Hf$_{2}$Ag intermetallic in I4/mmm by GGA-PBEsol -> lowest optical phonon at the zone centre (negative if imaginary) 109.4 cm⁻¹
Hg2Mg2SeSTe2 in Pmm2 by PET-OMAD-S (machine-learned potential) -> lowest optical phonon at the zone centre (negative if imaginary) 15.53 cm⁻¹
magnesium tin phosphide (MgSnP$_{2}$) in P3m1 by GGA-PBE -> lowest optical phonon at the zone centre (negative if imaginary) 65.76 cm⁻¹
magnesium metasilicate (MgSiO$_{3}$) in R32 by rigid-ion Morse (force field) -> lowest optical phonon at the zone centre (negative if imaginary) 177.8 cm⁻¹
zirconium nickel antimonide (Zr$_{3}$Ni$_{3}$Sb$_{4}$) in I$\bar{4}$3d, pressurized to 2.5 GPa by PET-OMAD-S (machine-learned potential) -> lowest optical phonon at the zone centre (negative if imaginary) 81.55 cm⁻¹
chalcopyrite As$_{2}$BeSi by GGA-PBEsol -> lowest optical phonon at the zone centre (negative if imaginary) 114.8 cm⁻¹
Ag$_{2}$BrF in P4/nmm by PBE+D3 -> lowest optical phonon at the zone centre (negative if imaginary) 16.95 cm⁻¹
barium mercury zinc oxide (Ba$_{2}$HgZnO$_{4}$) in P4/mmm, -1% equibiaxial strain in (001) by GGA-PBE -> lowest optical phonon at the zone centre (negative if imaginary) 52.69 cm⁻¹
Ga$_{3}$Li intermetallic in Pm$\bar{3}$m, -1.6% equibiaxial strain in (111) by PET-OMAD-S (machine-learned potential) -> lowest optical phonon at the zone centre (negative if imaginary) 84.41 cm⁻¹
cubic diamond (carbon), -1.5% strain along [110], no Poisson relaxation by r2SCAN+D3(BJ) -> lowest optical phonon at the zone centre (negative if imaginary) 1332 cm⁻¹, mean electronic relative permittivity 5.748, long-wavelength refractive index (mean over directions) 2.398; vs measured: unstrained C (diamond, Fd-3m): electronic permittivity = 5.5 (table mostly at 300 K), refractive index = 2.42 (average index)
iridium gold germanide (IrAuGe$_{2}$) in Pmn2$_{1}$ by PET-OMAD-S (machine-learned potential) -> lowest optical phonon at the zone centre (negative if imaginary) 48.44 cm⁻¹
MoRu$_{2}$Co intermetallic in P$\bar{6}$m2 by MACE-MPA-0 (machine-learned potential) -> lowest optical phonon at the zone centre (negative if imaginary) 98.87 cm⁻¹
GeO$_{4}$Si in Cmmm, +1% equibiaxial strain in (001) by GGA-PBEsol -> lowest optical phonon at the zone centre (negative if imaginary) 184.8 cm⁻¹, mean electronic relative permittivity 3.910, long-wavelength refractive index (mean over directions) 1.978
forsterite (Mg2SiO4) in Pnma, at 4.5 GPa by GGA-PBEsol -> lowest optical phonon at the zone centre (negative if imaginary) 105.0 cm⁻¹, mean electronic relative permittivity 2.872, long-wavelength refractive index (mean over directions) 1.695; vs measured: Mg2SiO4 (orthorhombic, Pnma) at ambient pressure: refractive index = 1.65 (at 589 nm)
BaS2 in Cmcm by GGA-PBEsol -> lowest optical phonon at the zone centre (negative if imaginary) -45.86 cm⁻¹, mean electronic relative permittivity 4.627
anatase titanium dioxide in I4$_{1}$/amd by RPBE -> lowest optical phonon at the zone centre (negative if imaginary) 68.31 cm⁻¹